Calculated properties

Task: estimate the G0W0@ωB97X-D3(BJ)//ωB97X-D3(BJ) result for gaseous Sr(C5Me5)2 (name: bis(pentamethylcyclopentadienyl)strontium) (remark: not checked against measurements).
Answer: binding energy of occupied level 14, counted from the highest, with levels of like energy grouped 14.9 eV, binding energy of occupied level 15, counted from the highest, with levels of like energy grouped 14.9 eV, binding energy of occupied level 16, counted from the highest, with levels of like energy grouped 16.4 eV, binding energy of occupied level 17, counted from the highest, with levels of like energy grouped 19.4 eV, binding energy of occupied level 18, counted from the highest, with levels of like energy grouped 22.3 eV and binding energy of occupied level 19, counted from the highest, with levels of like energy grouped 22.6 eV

Task: estimate the G0W0@ωB97X-D3(BJ)//ωB97X-D3(BJ) result for gaseous GaMe2(CH2SiMe3) (name: dimethyl(trimethylsilylmethyl)gallium) (remark: not checked against measurements).
Answer: binding energy of occupied level 14, counted from the highest, with levels of like energy grouped 23.0 eV and binding energy of occupied level 15, counted from the highest, with levels of like energy grouped 25.2 eV